Ga2Sc3N5 (C2/m, no. 12) was studied in DFT-HSE06 (remark: without LO-TO splitting), where its highest optical phonon frequency at Γ equals 701 cm-1.